formula & symmetry & system & functional & remark & E_surf [J/m^2] \\
\hline
WRhPt & Imm2 & (110) surface, 8.9 Å film & r2SCAN meta-GGA & - & 2.5 \\
SnTaTi & I4/mmm & (001) slab, 21.9 Å film & DFT (PBEsol) & - & 1.0 \\
BNi6Y2 & Fm-3m & (111) slab, 4.5 Å film & DFT (PBEsol) & - & 1.5 \\
Cs2I6Th & P-3m1 & (10-10) slab, 7.2 Å film & r2SCAN+rVV10 & - & 0.1 \\
zircon-type CrEuO4 & - & (100) slab, 3.6 Å film & SevenNet-0 (machine-learned potential) & - & 0.3 \\
Al2GaHf3NiPd2 & Amm2 & (010) slab, 18.2 Å film & mBEEF & doubtful: it includes the strain energy of another functional's geometry & 2.1 \\
CaNaP & F-43m & (110) slab, 9.5 Å film & r2SCAN+D3(BJ) & - & 0.8 \\
TiAuAl & I4mm & (100) surface, 8.8 Å film & HSE06 hybrid DFT & doubtful: it includes the strain energy of another functional's geometry & 1.8 \\
Co3Nb2Sn & P63/mmc & (10-10) slab, 8.6 Å film & r2SCAN meta-GGA & - & 2.6 \\
L12 GaPu3 & - & (111) slab, 5.1 Å film & PBEsol+SOC & not the ground state & 1.3 \\
CoTa & Cmcm & (110) slab, 4.2 Å film & PET-OMAD-S (machine-learned potential) & - & 2.6 \\
CuPt2Ti & P4/mmm & (110) slab, 6.8 Å film & EAM (force field) & - & 1.9 \\